DFT results

According to ωB97M-V/SMD//B3LYP-D4 with no outer waters, the [Si(C3H3O4)(OH)3] species in an aqueous medium (tetrahedral, singlet, ligand bound by 1 carboxyl O, protonated at carboxyl O; ligand, in any protonation state: malonate) has an IAO charge on Si of 1.97 e, an intrinsic atomic orbital charge on the malonate ligand of -0.55 e, a mean IAO partial charge on the OH ligands of -0.47 e and a charge of the most positive hydrogen atom in the intrinsic atomic orbital basis of 0.434 e. At the ωB97M-V/SMD//B3LYP-D4 with no outer waters level, [SiO(C2H3NO2)(OH)2]2− in water (tetrahedral, singlet, ligand bound by 1 O on N; ligand, in any protonation state: acetohydroxamate) shows an IAO charge on Si of 1.83 e, an intrinsic atomic orbital charge on the acetohydroxamate ligand of -1.45 e, an intrinsic atomic orbital (IAO) partial charge of the oxo ligand of -1.24 e, a mean IAO partial charge on the OH ligands of -0.57 e and a charge of the most positive hydrogen atom in the intrinsic atomic orbital basis of 0.407 e. According to ωB97M-V/SMD//B3LYP-D4 with no outer waters, the [SiF3(OH)(H2O)] species in an aqueous medium (trigonal-bipyramidal geometry, singlet state) has an IAO charge on Si of 2.07 e, a mean IAO ligand charge ⟨q(F)⟩ of -0.60 e, a sum of IAO atomic charges over the OH ligand of -0.48 e, a total IAO partial charge of the H₂O ligand of 0.20 e and a charge of the most positive hydrogen atom in the intrinsic atomic orbital basis of 0.447 e. At the ωB97M-V/SMD//B3LYP-D4 with no outer waters level, aqueous [Si(C4H4O6)(OH)3]⁻ (trigonal bipyramidal, singlet, ligand bound by 1 alcohol O and 1 carboxyl O, protonated at alcohol O and carboxyl O; ligand, in any protonation state: L-tartrate) shows an IAO charge on Si of 1.87 e, an intrinsic atomic orbital charge on the L-tartrate ligand of -1.27 e, a mean IAO partial charge on the OH ligands of -0.53 e and a charge of the most positive hydrogen atom in the intrinsic atomic orbital basis of 0.427 e. According to ωB97M-V/SMD//B3LYP-D4 with no outer waters, the monoanion [SiF3(OH)2]⁻ in water solution (trigonal-bipyramidal geometry, singlet state) has an IAO charge on Si of 2.00 e, a mean IAO ligand charge ⟨q(F)⟩ of -0.65 e, a mean IAO partial charge on the OH ligands of -0.53 e and a charge of the most positive hydrogen atom in the intrinsic atomic orbital basis of 0.406 e. At the ωB97M-V/SMD//B3LYP-D4 with no outer waters level, the [SiF2(OH)2] species in an aqueous medium (tetrahedral shape, 2S + 1 = 1) shows an IAO charge on Si of 2.09 e, a mean IAO ligand charge ⟨q(F)⟩ of -0.58 e, a mean IAO partial charge on the OH ligands of -0.47 e and a charge of the most positive hydrogen atom in the intrinsic atomic orbital basis of 0.442 e. At the ωB97M-V/SMD//B3LYP-D4 with no outer waters level, the monoanion [SiF5(H2O)]⁻ in water solution (octahedrally coordinated, singlet spin state) shows an IAO charge on Si of 2.03 e, a mean IAO ligand charge ⟨q(F)⟩ of -0.65 e, a total IAO partial charge of the H₂O ligand of 0.20 e and a charge of the most positive hydrogen atom in the intrinsic atomic orbital basis of 0.442 e.